Computed values

| compound | space group | system | functional | remark | result | measured |
|---|---|---|---|---|---|---|
| ZrNbAs | I4/mmm | - | anisotropic Eliashberg theory in PBEsol | - | anisotropic Eliashberg T_c 3.2 K | - |
| Mg₆Al₆As₈S₁₅ | P2/m | gap: HSE06, wavelength: 589, thickness: 500 | r2SCAN+rVV10 | - | theoretical Kane energy parameter of the lowest vertical band-to-band transition 2.95 eV | - |
| NaCo(CO₃)₂ | P3̄1c | - | r²SCAN | - | V/N 10 Å³/atom | - |
| Bi₂Si₂O₇ | C2/m | - | BEEF-vdW | - | E_f -2.1 eV per atom | - |
| Re₃BeAlSi₄ | C2 | - | r²SCAN | - | E_f -0.4 eV per atom | - |
| irarsite (IrAsS) | P2₁3 | - | r²SCAN | - | V/N 16 Å³/atom | - |
| PrPd₄Ag₅ | P4/mmm | - | GGA-PBEsol | - | bulk resistivity at room temperature 9 μΩ cm | - |
| Ba₃Al₂Te₆ | C2/c | - | HSE | - | theoretical E_g (direct) 2.49 eV | - |
| BiCdO2Cl | P21/m | - | r²SCAN | - | density 6.79 g/cc; E_hull (compound itself excluded from the hull) -31 meV/atom; cohesive energy (E_coh) 3.45 eV per atom | - |
| LiBiS₂ | Pnma | - | r²SCAN | - | optical permittivity ε_opt 6.72; min. optical phonon freq. (Γ point) 15 cm-1; maximum zone-center phonon frequency with LO-TO splitting 426 cm-1; average frequency of the IR-active modes 108 cm-1 | - |
| PdSBr₂ | P1̄ | - | a calculation of effective masses (r2SCAN on HSE06+D3's structure, without spin-orbit coupling) | - | minimum eigenvalue of the hole effective-mass tensor 0.57 m_0; maximum eigenvalue of the hole effective-mass tensor 7.00 m_0; separation ΔE between the top valence band and the next lower band at the hole band edge 0.26 eV; minimum energy separation to the next conduction band for states near the CBM 0.04 eV; minimum VB1–VB2 splitting over states near the VBM 0.01 eV; maximum electron or hole effective mass over all directions (r2SCAN) 8.15 m_0 | - |
| BaHg₂Tl₇ | P4/mmm | - | r2SCAN+rVV10 | - | net magnetic moment μ 0.0 μ_B/atom | - |
| Rb₂Ge₂O₅ | Cc | - | the Bethe-Salpeter equation (on r2SCAN's bands, from G0W0's gap) | - | theoretical excitation energy of the lowest bright exciton (using the G0W0 quasiparticle gap) 5.07 eV | - |
| CdIn | P4/mmm | - | r²SCAN | - | V/N 24 Å³/atom | - |
| TcAlGe | C2/m | - | r²SCAN | or more | maximum eigenvalue of the hole effective-mass tensor 50 m_0 | - |
| UO₂Br₂ (uranyl bromide) | I4/mmm | temperature: 600, doping: 20 | scattering in proportion to the density of states in r2SCAN with spin-orbit coupling | - | Seebeck coefficient α with DOS-proportional scattering at an n-type carrier density of 10²⁰ cm⁻³ and 600 K -321 μV K⁻¹; S (p = 10²⁰ cm⁻³, T = 600 K, τ⁻¹ ∝ DOS) 150 μV K⁻¹ | - |
| MoSiAs2 | I-42d | - | r²SCAN | - | E_f 0.3 eV per atom | - |
| Ta₂MoTc | Fm3̄m | - | r²SCAN | - | V/N 16 Å³/atom | - |
| Mg₂PbP₂ | P3̄m1 | - | r2SCAN+rVV10 | - | E_f -0.5 eV per atom | - |
| NiAs-type manganese selenide | - | - | HSE | - | theoretical band gap E_g 2.2 eV | MnSe (NaCl type, Fm-3m): band gap 2.5 eV |
| chalcopyrite GaAs₀.₅P₀.₅ | - | - | r²SCAN | - | E_f -0.5 eV per atom | - |
| cubic Laves phase LaRh₂ | - | - | GGA-PBEsol | - | ω_ln 12.5 meV; λ⟨ω²⟩ 62 meV² | - |
| CaAlSiH | P4/nmm | - | anisotropic Eliashberg theory in PBEsol | - | anisotropic Eliashberg T_c 0.0 K | - |
| P₄S₃ (phosphorus sesquisulfide) | R3m | - | HSE | - | theoretical E_g (direct) 3.67 eV | - |